DFT results

monoclinic Pb6STeSe4 [No. 8]
functional: MACE-MPA-0 (machine-learned potential)
G_Hill: 21.46 GPa
Hill-averaged Young's modulus: 55.15 GPa
highest Gamma-point phonon wavenumber of the calculated cell: 201.3 cm⁻¹
mixing energy relative to Pb6STe5 and Pb6SSe5 in the C2/m structure: 5.226 meV atom⁻¹
ν_VRH: 0.285
polycrystalline longitudinal elastic wave velocity v_l: 3.029 km/s

monoclinic CsK3Mg2Pb2 [No. 6]
functional: PET-OMat-S (machine-learned potential)
G_Hill: 5.83 GPa
Hill-averaged Young's modulus: 14.75 GPa
ν_VRH: 0.265